When an O atom (bonded to 3 In and 1 Ga; to 1 In, 1 Ga and 1 Zn without the defect; 3.68 Å from the defect) at interstitial H (charge -1; as a hydroxyl; nearest metals Zn at 2.6 Å, In at 2.7 Å, In at 2.7 Å, Ga at 3.0 Å and Ga at 3.3 Å) in low-density amorphous InGaZnO4 (5.24 g/cm³) is calculated with HSE06 on r²SCAN geometries (remark: such values missed their lab check; a learned potential made the glass; metals trap two of the electrons, and in HSE06 such forms are almost never as stable as charge +1; includes a lasting rearrangement of the glass), the C_Q(¹⁷O) is -3.15 MHz.